DFT results

We ran r2SCAN+rVV10 on a C atom (in C2H5; bonded to 2 H and C, and to Si of the surface) of reacted AlEt3 (split into C4H10AlF (with F from the slab, on F) and C2H5 (on Si)) on β-Si3N4(0001) with 6.0 F and 6.0 NH per nm² (coverage 0.67 per nm²) (remark: other products may be lower) and found that its shortest bond length C-H is 1.09 Å, its longest bond length C-H is 1.10 Å, its bond length C-C is 1.53 Å, its bond length C-Si (to the surface) is 1.86 Å and its height above the adsorbate-free surface's top heavy atom is 0.5 Å. When a C atom (bonded to 3 H and N; one of 8 alike) of intact adsorbed Hf(NMe2)4 on La2O3(0001) (hexagonal phase, clean surface) (coverage 0.83 per nm²) is calculated with r2SCAN+rVV10, the shortest bond length C-H is 1.09 Å, the longest bond length C-H is 1.10 Å, the bond length C-N is 1.45 Å and the height above the adsorbate-free surface's top heavy atom is 2.7 Å. When a C atom (bonded to 2 H, N and C, and to Zr of the surface) of intact adsorbed Zr(NEtMe)4 on bare, unpassivated (-111) surface of the monoclinic polymorph of ZrO2 (coverage 0.75 per nm²) is calculated with r2SCAN+rVV10, the shortest bond length C-H is 1.10 Å, the longest bond length C-H is 1.12 Å, the bond length C-N is 1.47 Å, the bond length C-C is 1.53 Å, the bond length C-Zr (to the surface) is 2.91 Å and the height above the adsorbate-free surface's top heavy atom is 1.3 Å. When a C atom (in C4H12NSi; bonded to 3 H and Si, and to Ta of the surface) of reacted SiMe2(NMe2)2 (split into C4H12NSi (on Ta), C2H5N (on Ta) and H (on Ta)) on bare Ta(110) slab (coverage 0.81 per nm²) is calculated with r2SCAN+rVV10 (remark: other products may be lower), the shortest bond length C-H is 1.09 Å, the longest bond length C-H is 1.11 Å, the bond length C-Si is 1.91 Å, the bond length C-Ta (to the surface) is 2.78 Å and the height above the adsorbate-free surface's top heavy atom is 2.9 Å. We ran r2SCAN+rVV10 on a C atom (in CH3Al; bonded to 3 H and Al, and to Ti of the surface) of the adsorbed product of the step AlMe2* → AlMe* + Me* (earlier: AlMe3 monomer dissociates at its bond to Me) on clean (100)-oriented TiN surface (coverage 0.86 per nm²) (remark: the program warned about the relaxation's electronic state; the product may have lower forms) and found that its shortest bond length C-H is 1.09 Å, its longest bond length C-H is 1.10 Å, its bond length C-Al is 2.03 Å, its bond length C-Ti (to the surface) is 2.65 Å and its height above the adsorbate-free surface's top heavy atom is 2.5 Å. When a C atom (bonded to 3 H, and to Al of the surface) of intact adsorbed InMe3 on (0001) surface of AlN with three fluorine atoms for every four outermost aluminum atoms (coverage 1.00 per nm²) is calculated with r2SCAN+rVV10 (remark: the slab has an unscreened polarization field; partly dissociated, with a bond stretched by over 18%; at best metastable, as a reacted form is lower; a bond of the surface opens), the shortest bond length C-H is 1.09 Å, the longest bond length C-H is 1.10 Å, the bond length C-Al (to the surface) is 2.00 Å and the height above the adsorbate-free surface's top heavy atom is 0.3 Å. When a C atom (in C2H5; bonded to 2 H and C, and to Zn of the surface) of the adsorbed product of the step ZnEt2 → ZnEt* + Et* on bare wurtzite ZnO(10-10) surface (coverage 0.75 per nm²) is calculated with r2SCAN+rVV10 (remark: the product may have lower forms), the shortest bond length C-H is 1.09 Å, the longest bond length C-H is 1.10 Å, the bond length C-C is 1.53 Å, the bond length C-Zn (to the surface) is 1.98 Å and the height above the adsorbate-free surface's top heavy atom is 2.1 Å. When a C atom (bonded to 3 H and C; C-C 1.52 Å) of intact adsorbed AlEt3 on bare W(110) (coverage 0.88 per nm²) is calculated with r2SCAN+rVV10 (remark: at best metastable, as a reacted form is lower), the shortest bond length C-H is 1.09 Å, the longest bond length C-H is 1.12 Å and the height above the adsorbate-free surface's top heavy atom is 2.9 Å. When a C atom (bonded to 3 H and N; one of 6 alike) of intact adsorbed Ga(NMe2)3 on hydroxylated α-Al2O3(0001), with 15.3 bridging OH per nm² (coverage 0.73 per nm²) is calculated with r2SCAN+rVV10, the shortest bond length C-H is 1.09 Å, the longest bond length C-H is 1.10 Å, the bond length C-N is 1.46 Å and the height above the adsorbate-free surface's top heavy atom is 3.0 Å. When a C atom (bonded to 3 H and N; one of 4 alike) of intact adsorbed Hf(NEtMe)4 on silicon (100) surface (2×1) whose dimers each carry one hydrogen atom and one OH group, with all the groups on the same side of the row (coverage 0.42 per nm²) is calculated with r2SCAN+rVV10 (remark: the surface is metastable, as it has a lower form; at best metastable, as a reacted form is lower), the shortest bond length C-H is 1.09 Å, the longest bond length C-H is 1.10 Å, the bond length C-N is 1.46 Å and the height above the adsorbate-free surface's top heavy atom is 2.0 Å. When a C atom (in C5H14OSbSiTe; bonded to 2 H, O and C) of the adsorbed product of the step O-Sb(OEt)2* + Te(SiMe3)2 → O-Sb(OEt)(Te(SiMe3))* + SiMe3(OEt) (earlier: Sb(OEt)3 binds at O-H and loses OEt as EtOH) on (101)-oriented α-cristobalite SiO2 with a single-silanol surface concentration of 4.9 × 10¹⁴ cm⁻² (coverage 0.61 per nm²) is calculated with r2SCAN+rVV10 (remark: the product may have lower forms), the shortest bond length C-H is 1.09 Å, the longest bond length C-H is 1.10 Å, the bond length C-O is 1.44 Å, the bond length C-C is 1.51 Å and the height above the adsorbate-free surface's top heavy atom is 2.1 Å. When a C atom (bonded to 3 H and Si; one of 3 alike) of intact adsorbed SiMe3(OH) on bare Cu(111) slab (coverage 1.14 per nm²) is calculated with r2SCAN+rVV10, the shortest bond length C-H is 1.09 Å, the longest bond length C-H is 1.10 Å, the bond length C-Si is 1.85 Å and the height above the adsorbate-free surface's top heavy atom is 3.4 Å.